First-principles data

Calculations on the reaction In-O + HCl → In-Cl + H-O of one molecule with one In-O bond in amorphous InGaZnO4 (lowest found in a search over such bonds) with r²SCAN on r²SCAN+rVV10 geometries (remark: the same calculation in r2SCAN+rVV10 missed its lab check on reaction energies; a learned potential made the glass; the search is unsure in glasses with a metal; includes a lasting rearrangement of the glass) yield an energy of reaction from the separated gas molecule and glass, negative when energetically favored of -0.24 eV. Calculations on the elementary step *C₂H₂ → *CHC + *H on tetragonal-phase MoSi₂(110) with mixed Mo/Si termination with RPBE//rev-vdW-DF2 (remark: not checked against measurements) yield a reaction energy with each species adsorbed separately of 1.10 eV. Calculations on the reaction SiHCl3* → SiHCl2* + Cl* on Si-terminated C54-TiSi2(111) precovered with 4.4 CH3CH(CH3)O per nm² (1.36 nm² cell) with optB88-vdW//rev-vdW-DF2 (remark: not checked against measurements; the surface itself rearranges; the layer rearranges into a lower form than its reference; the layer rearranges into a higher form than its reference, and a lower one may exist; an adsorbed state may be short-lived; the layer has a lower arrangement that the search missed; the search may have missed a lower arrangement of the layer) yield a reaction energy with each species adsorbed separately of 0.67 eV. Calculations on the reaction AlCl3* → AlCl2* + Cl* on Al-terminated Ni2Al3(10-11) with optB88-vdW//rev-vdW-DF2 (remark: this method puts whole depositions too far uphill) yield a reaction energy with each species adsorbed separately of 0.11 eV. Calculations on CHCHCHCHC* → CCHCHCHC* + H* on Al/Ru-terminated RuAl(110) with rev-vdW-DF2 (remark: not checked against measurements) yield a reaction energy with each species adsorbed separately of -0.61 eV. Calculations on the etch step (*Si)3CH + I(g) → (*Si)3C• + HI(g) (I• taking H) on H-terminated 4H-SiC(0001̄), one H per top C atom (0.98 nm² surface cell) with r²SCAN+rVV10 (remark: not checked against measurements; on the hexagonally stacked one of this polytype's two terraces; without the halogen atom's spin-orbit coupling) yield an E_rxn, isolated reactants to isolated products of 0.97 eV. Calculations on MoBr₄(a) → MoBr₃(a) + Br(a) on the Si-terminated (110) face of Mo₅Si₃ with rev-vdW-DF2 (remark: this method puts whole depositions too far uphill) yield a reaction energy with each species adsorbed separately of -2.21 eV. Calculations on CH₃CH₂I* dissociation to C₂H₅* + I* on (CH₃)₃CN/Mo(110) with 2.9 (CH₃)₃CN species/nm² (surface cell area 1.75 nm²) with RPBE//rev-vdW-DF2 (remark: not checked against measurements) yield a reaction energy with each species adsorbed separately of -1.31 eV.